According to r²SCAN, the (1 1 1) AgCu7 surface [Pmmm, No. 47] has a vacuum work function of 4.5 eV.

At the r²SCAN+rVV10 level, the (1 1 0) GaPr3O6 surface [Cmc21, No. 36] shows a surface formation energy of 1.2 J/m².